Simulation summary

Formula	Symmetry	Method	Fractional change in magnetic moment per fractional change in volume	Bulk modulus under hydrostatic loading [GPa]
Ti-Zn compound TiZn	P4/mmm	r2SCAN meta-GGA	0.88	115